Calculated properties

HISS predicts that a Si dangling bond (backed by two N and one O) near the interface of SiO2 on Si3N4 (d_int = 0.7 Å (in a-Si3N4, from interface #2)) (remark: one site in one model; the same calculation in HSE06 missed its lab check) has a (0/-1) charge transition level above the VBM of amorphous Si3N4 of 3.03 eV.